Calculated properties

rhombohedral Ba4IrO6 in R-3c, No. 167 by r²SCAN+rVV10 -> net magnetization 0.0 μ_B/atom
(31-2)-oriented monoclinic Ta2Nb3C4 surface in C2/m, No. 12 by the study of adsorption in HSE06 (starting from r²SCAN's structures) -> hybrid-DFT (HSE06) adsorption energy for *O -1.13 eV
hexagonal KCaV3O9 in P-6c2, No. 188 by DFT-r2SCAN -> net magnetization 0.0 μ_B/atom
(132)-oriented tetragonal Cd4BeS5 surface in I-4, No. 82 by band alignment in G0W0 (on r²SCAN's bands) -> G0W0 ionization potential 7.34 eV, EA (G0W0) 4.39 eV